First-principles data

- copper (space group Fm-3m), sheared along [11-2] on the (111) plane with hydrostatic pressure held at 4 GPa, remaining stresses relaxed, stress and strain referenced to the hydrostatically compressed crystal: RPBE (remark: not checked against measurements) ideal shear strength (first maximum of the true stress) 2.15 GPa, critical engineering shear strain at the stress peak 14 %
- LiTaO3 (space group R3c), LiNbO3-type structure, in shear on (11-20) along [1-100], other stresses relaxed: r2SCAN meta-GGA (remark: this method missed its lab check; in r2SCAN an instability sets in before the peak) ideal shear strength (first maximum of the true stress) 11.9 GPa, ideal-strength-to-shear-modulus ratio 0.126
- carbon (space group Fd-3m), sheared along [11-2] on the (111) plane with hydrostatic pressure held at 4 GPa, remaining stresses relaxed, stress and strain referenced to the hydrostatically compressed crystal: DFT (PBEsol) (remark: not checked against measurements) ideal shear strength (first maximum of the true stress) 93.5 GPa, critical engineering shear strain at the stress peak 31.5 %
- elemental silicon (space group Fd-3m), ordered substitutional alloy with Pb occupying 1/16 of the Si sites, charge-neutral Si₁₅Pb cell with F-43m symmetry, sheared on the (111) plane in the [11-2] direction, remaining stresses relaxed to zero: HSE06 on r2SCAN geometries (remark: not checked against measurements; a rough estimate, from a coarse k-mesh; earlier instabilities weren't tested) theoretical strength in shear τth (estimated at the strain of the r²SCAN stress peak) 7.74 GPa
- metallic silver (space group Fm-3m), under (111)[11-2] shear, all other stress components relaxed: RPBE (remark: the same calculation in r2SCAN missed its lab check; so low a stress is rough, and there may be a later peak) ideal shear strength (first maximum of the true stress) 1.03 GPa
- aluminium nitride (space group P6₃mc), wurtzite phase, under pure shear stress on the (11-22) plane in the [-1-123] direction: r2SCAN meta-GGA (remark: this method missed its lab check) ideal shear strength (first maximum of the true stress) 22.2 GPa, ideal-strength-to-shear-modulus ratio 0.157
- elemental tantalum (space group Im-3m), under (110)[001] shear, all other stress components relaxed: RPBE (remark: the same calculation in r2SCAN missed its lab check; in r2SCAN an instability sets in before the peak) ideal shear strength (first maximum of the true stress) 14.8 GPa
- platinum (space group Fm-3m), under (111)[1-10] shear, all other stress components relaxed: r2SCAN meta-GGA (remark: this method missed its lab check; a lower, probably false magnetic state was set aside; so low a stress is rough, and there may be a later peak; sensitive to the electronic smearing) ideal shear strength (first maximum of the true stress) 1.25 GPa, ideal-strength-to-shear-modulus ratio 0.027
- carborundum (space group P6₃mc), 4H, (11-20)[0001] shear, all other stress components relaxed: DFT (PBEsol) (remark: the same calculation in r2SCAN missed its lab check; in r2SCAN an instability sets in before the peak; the crystal gives way abruptly) ideal shear strength (first maximum of the true stress) 37.9 GPa
- germanium (space group Fd-3m), ordered substitutional alloy with Mg occupying 1/16 of the Ge sites, charge-neutral Ge₁₅Mg cell with F-43m symmetry, sheared on the (111) plane in the [11-2] direction, remaining stresses relaxed to zero: r2SCAN meta-GGA (remark: not checked against measurements; earlier instabilities weren't tested) ideal shear strength (first maximum of the true stress) 4.66 GPa, critical engineering shear strain at the stress peak 25.8 %, Δτ_ideal/τ_ideal(pure host) -24.7 %
- boron monoarsenide (space group F-43m), under (111)[11-2] shear, all other stress components relaxed: DFT (PBEsol) (remark: the same calculation in r2SCAN missed its lab check; another distortion may set in much earlier) ideal shear strength (first maximum of the true stress) 18.5 GPa
- wolfram (space group Im-3m), shear plane (112), shear direction [-1-11], isotropic tension held at 2 GPa, remaining stresses relaxed, with the hydrostatically expanded crystal as the stress and strain reference: r2SCAN meta-GGA (remark: not checked against measurements) ideal shear strength (first maximum of the true stress) 18.6 GPa, critical engineering shear strain at the stress peak 17.5 %
- tungsten silicide (space group I4/mmm), C11b phase, pure shear stress on the (001) plane in the [110] direction: DFT (PBEsol) (remark: the same calculation in r2SCAN missed its lab check) ideal shear strength (first maximum of the true stress) 37.3 GPa
- boron nitride (space group F-43m), under (111)[-1-12] shear, all other stress components relaxed: RPBE (remark: the same calculation in r2SCAN missed its lab check) ideal shear strength (first maximum of the true stress) 83.8 GPa
- columbium (space group Im-3m), under (110)[1-11] shear, all other stress components relaxed: RPBE (remark: the same calculation in r2SCAN missed its lab check) ideal shear strength (first maximum of the true stress) 6.64 GPa
- zinc monoxide (space group P6₃mc), wurtzite phase, under pure shear stress on the (10-10) plane in the [0001] direction: HSE06 on r2SCAN geometries (remark: the same calculation in r2SCAN missed its lab check; in r2SCAN an instability sets in before the peak) theoretical strength in shear τth (estimated at the strain of the r²SCAN stress peak) 13.4 GPa
- ruthenium monoaluminide (space group Pm-3m), under (112)[-1-11] shear, all other stress components relaxed: r2SCAN meta-GGA (remark: this method missed its lab check; in r2SCAN an instability sets in before the peak) ideal shear strength (first maximum of the true stress) 18.0 GPa, ideal-strength-to-shear-modulus ratio 0.175
- trisilicon tetranitride (space group P6₃/m), β-Si₃N₄-type phase, (0001)[-12-10] slip system, shear with all other strains free to relax: RPBE (remark: the same calculation in r2SCAN missed its lab check; the crystal gives way abruptly) ideal shear strength (first maximum of the true stress) 26.0 GPa
- elemental iron (space group Im-3m), under (110)[1-10] shear, all other stress components relaxed: RPBE (remark: the same calculation in PBEsol missed its lab check; functionals differ widely for this metal) ideal shear strength (first maximum of the true stress) 6.85 GPa
- ZrB2 (space group P6/mmm), AlB2-type structure, in shear on (10-10) along [-12-10], other stresses relaxed: RPBE (remark: the same calculation in r2SCAN missed its lab check) ideal shear strength (first maximum of the true stress) 35.2 GPa
- nickel monosilicide (space group Pnma), MnP-type phase, lattice parameters b < a < c, shear deformation in the (010)[001] system with relaxation of the other stresses: r2SCAN meta-GGA (remark: this method missed its lab check; not well converged with the k-mesh, so an early peak may not be real) ideal shear strength (first maximum of the true stress) 9.80 GPa, ideal-strength-to-shear-modulus ratio 0.081
- MoSi2 (space group I4/mmm), C11b structure, in shear on (001) along [100], other stresses relaxed: DFT (PBEsol) (remark: the same calculation in r2SCAN missed its lab check) ideal shear strength (first maximum of the true stress) 36.4 GPa
- gallium sesquioxide (space group C2/m), monoclinic β-gallia structure with a > c > b and β = 104°, sheared along [011] on (100), all other stresses zero: HSE06 on r2SCAN geometries (remark: the same calculation in r2SCAN missed its lab check) theoretical strength in shear τth (estimated at the strain of the r²SCAN stress peak) 17.5 GPa
- elemental rhodium (space group Fm-3m), sheared along [11-2] on the (111) plane with hydrostatic pressure held at 4 GPa, remaining stresses relaxed, stress and strain referenced to the hydrostatically compressed crystal: DFT (PBEsol) (remark: not checked against measurements) ideal shear strength (first maximum of the true stress) 14.5 GPa, critical engineering shear strain at the stress peak 15.7 %